{"formula": "free-standing α-Ga2O3(11-20) slab (corundum, R-3c) with 6 cation layers", "case": "2 adsorbed H2O per face per 39 Å² surface unit cell, indices based on a 5.0 × 5.0 × 13.4 Å unit cell", "xc": "r2SCAN on r2SCAN+rVV10 geometries", "remark": "not checked against measurements; sensitive to the arrangement of H", "absolute value of the vacuum-level discontinuity across the film [eV]": 0.00}
{"formula": "isolated slab with 6 metal-atom layers built from bulk ferroelectric Pca21 Hf0.5Zr0.5O2 in the (010) orientation", "case": "polar axis: c, ordering: alternate Hf and Zr planes, adsorbate loading per face: 1 HF per 27 Å²", "xc": "PBEsol on r2SCAN+rVV10 geometries", "remark": "not checked against measurements; sensitive to the arrangement of H", "absolute value of the vacuum-level discontinuity across the film [eV]": 0.00}
{"formula": "freestanding (100) film of orthorhombic TiO2 (brookite, space group Pbca) with a thickness of 6 cation layers", "case": "indexing cell 9.2 Å × 5.4 Å × 5.1 Å, O-to-NH substitution density of 1 per 28 Å² per side", "xc": "LDA on r2SCAN+rVV10 geometries", "remark": "not checked against measurements; sensitive to the arrangement of H", "absolute value of the vacuum-level discontinuity across the film [eV]": 0.01}
{"formula": "t-ZrO2 (100) slab in vacuum (P42/nmc, 8 cation layers)", "case": "indexing cell 3.6 Å × 3.6 Å × 5.2 Å, O-to-NH substitution density of 1 per 37 Å² per side", "xc": "PBEsol on r2SCAN+rVV10 geometries", "remark": "not checked against measurements; it may have no barrier to the lower form; sensitive to the arrangement of H; only metastable", "absolute value of the vacuum-level discontinuity across the film [eV]": 0.00}
{"formula": "t-HfO2 (110) slab in vacuum (P42/nmc, 6 cation layers)", "case": "1 adsorbed H2O per face per 26 Å² surface unit cell, indices based on a 3.6 × 3.6 × 5.2 Å unit cell", "xc": "LDA on r2SCAN+rVV10 geometries", "remark": "not checked against measurements; it may have no barrier to the lower form; sensitive to the arrangement of H; only metastable", "absolute value of the vacuum-level discontinuity across the film [eV]": 0.03}
{"formula": "unsupported (10-10) nanosheet of 6 cation layers taken from the wurtzite polymorph of GaN (P6_3mc)", "case": "2×1 in-plane cell, uptake of 2 HCl per face per 33 Å²", "xc": "PBEsol on r2SCAN+rVV10 geometries", "remark": "not checked against measurements; sensitive to the arrangement of H", "absolute value of the vacuum-level discontinuity across the film [eV]": 0.00}
{"formula": "unsupported 6-cation-layer slab model of the rutile (P42/mnm) SnO2 (100) surface", "case": "2×1 in-plane cell, uptake of 2 HF per face per 30 Å²", "xc": "r2SCAN+rVV10", "remark": "not checked against measurements; sensitive to the arrangement of H", "absolute value of the vacuum-level discontinuity across the film [eV]": 0.00, "ionisation energy minus that of the adsorbate-free film (taken from the bulk valence band edge, mean of both sides) [eV]": 0.08}
{"formula": "a free-standing (110) film of 8 cation layers cut from cubic (fluorite, Fm-3m) CeO2", "case": "with 4 HF taken up on each face per 42 Å² cell", "xc": "PBEsol on r2SCAN+rVV10 geometries", "remark": "not checked against measurements; sensitive to the arrangement of H", "absolute value of the vacuum-level discontinuity across the film [eV]": 0.01}